First-principles data

Calculations on an AlB2-type tantalum diboride(10-11) slab (P6/mmm) (film thickness 4.1 Å) with r²SCAN yield a surface energy σ of 1.92 J/m^2.

With r²SCAN, we obtain for a Sc6Se5Si(010) slab (C2/m) (film thickness 17.2 Å) a surface energy σ of 0.89 J/m^2.

With HSE, we obtain for a Br6MgRbSb(11-20) slab (P312) (film thickness 7.1 Å) a surface energy σ of 0.07 J/m^2.

Calculations on an Au3V(110) slab (P4/nmm) (film thickness 11.0 Å) with GGA-PBEsol yield a surface energy σ of 1.41 J/m^2.

Calculations on the (010) surface of Au3Sb2 (Ibam) (5.7 Å film) with r²SCAN yield a surface energy σ of 0.52 J/m^2.

With r²SCAN, we obtain for the (100) surface of LaCu2P2 (P4/nmm) (8.4 Å film) a surface energy σ of 0.83 J/m^2.

With GGA-PBEsol, we obtain for an Ag2S2SeSn(100) slab (Cmc2_1) (film thickness 6.1 Å) a surface energy σ of 0.20 J/m^2.

Calculations on an AgIrLa2(11-20) slab (R-3m) (film thickness 8.4 Å) with r²SCAN+SOC yield a surface energy σ of 0.94 J/m^2.

With PET-OMAD-S+D3(BJ) (machine-learned potential), we obtain for the (100) surface of Ga2Al3P5 (C2) (17.3 Å film) a surface energy σ of 1.79 J/m^2.

Calculations on a Cd2Hg3S2Te3(11-20) slab (R3m) (film thickness 4.4 Å) with HISS (remark: doubtful: it includes the strain energy of another functional's geometry) yield a surface energy σ of 0.13 J/m^2.

With HSE, we obtain for a Ba2Ni2Rh(11-20) slab (R-3m) (film thickness 4.2 Å) (remark: doubtful: it includes the strain energy of another functional's geometry) a surface energy σ of 0.76 J/m^2.

With vdW-DF-cx, we obtain for the (10-10) surface of Mn2ZnO6 (P-31m) (12.4 Å film) (remark: doubtful: it includes the strain energy of another functional's geometry) a surface energy σ of 0.62 J/m^2.